Computed values

| Compound | Case | Functional | Remark | Forward barrier [eV] | Reverse barrier [eV] | Reaction energy (final less initial state) [eV] |
|---|---|---|---|---|---|---|
| near-interface dangling-bond defect on a Si atom bonded to three C atoms, in SiO$_{2}$ on the polar (0001)/(000-1) surfaces of 4H-SiC | 0.8 Å into the 4H-SiC from interface 1, the Si face, (0001), of 4H-SiC against SiO2, total charge 0, reaction: Si-F + H2O → Si-OH + HF | HSE06 | one path at one site in one model; the bonds that change differ from those named; not checked against measurements | 2.67 | 2.27 | 0.39 |